Simulation summary

amorphous SiO2 with 4.1 OH per nm², reaction O-H* + CoCp2 → O-Co(C5H5)* + CpH (CoCp2 = bis(cyclopentadienyl)cobalt) at a full inhibitor layer of acetic acid (bound by AcOH + OH* → C2H3O2* + H2O; 3.4 per nm²), less one molecule per cell,, 1.45 nm² cell, gas at 10 Pa by transition-state theory on optB88-vdW//r2SCAN+rVV10 (remark: not checked against measurements; one patch of a glass that a learned potential made; the slab has a lower form; with estimated vibrations) -> Ea(from adsorbed state, 250 °C) in the Arrhenius rate law 1.43 eV, common logarithm of the forward reaction rate coefficient (per second, from the adsorbed state) at 250 °C -2.5, log10 of the rate constant of the reverse reaction in s⁻¹ at 250 °C 4.6, log10 of the reactive sticking coefficient at 250 °C -11.7